First-principles data

Calculations on wurtz-stannite CdCu2SiS4 with r2SCAN meta-GGA yield a calculated density of 4.30 g/cm^3, an energy above the lowest-energy combination of other phases of -17 meV per atom and a cohesive energy E_c of 3.80 eV per atom. As measured, it has a density of 4.27 g/cm³ (orthorhombic, X-ray density). Calculations on Nb4Ta4Ag7KO24 [I4mm] with HSE06 hybrid DFT yield a magnetic moment of 0.00 μ_B/atom. Calculations on the (223) surface of HfNb6Mo2 [C2/m] with r2SCAN meta-GGA yield a surface energy per unit area of 2.60 J/m2. With HSE06 hybrid DFT, we obtain for Y24La7CaO48 [R-3] a computed bandgap energy of 0.00 eV. Calculations on GeSbTe3 [R-3] with r2SCAN+rVV10 yield an atomic volume of 32.7 Å³ per atom. Calculations on the (011) surface of SrMg8Hg3Se12 [P1] with r2SCAN meta-GGA yield a surface energy per unit area of 0.49 J/m2. With r2SCAN+rVV10, we obtain for RbBC4N4 [I4_1/a] an atomic volume of 17.7 Å³ per atom. Calculations on an InCu2Se2S(110) slab [C2/m] with r2SCAN meta-GGA yield a WF of 5.37 eV.